Calculated properties

DFT (r2SCAN) predicts that NbPd9Sb2 (space group P4/mmm) has a Fermi-level DOS projected onto Nb 4d orbitals (per eV per Nb atom) of 0.93, a Fermi-level DOS projected onto Pd 4d orbitals (per eV per Pd atom) of 0.48, a Fermi-level DOS projected onto Sb 5s orbitals (per eV per Sb atom) of 0.064 and a Fermi-level DOS projected onto Sb 5p orbitals (per eV per Sb atom) of 1.08.